Calculated properties

Crystal  Space group  Functional  Electron occupation of the 6s subshell per bismuth atom  Bismuth 6s band centre (filled states only, Fermi level at zero) [eV]  Electron occupation of the 6p subshell per bismuth atom  Bismuth 6p band centre (filled states only, Fermi level at zero) [eV]
Pd$_{3}$GeBi$_{2}$  No. 36  r²SCAN  1.8  -11.10  3.1  -3.37